DFT results

[r²SCAN] Ga2Au7Ag2 (space group No. 71): mean Bader basin volume (Ag) = 15.8 Å³, mean Bader basin volume (Au) = 19.8 Å³, mean Bader basin volume (Ga) = 12.2 Å³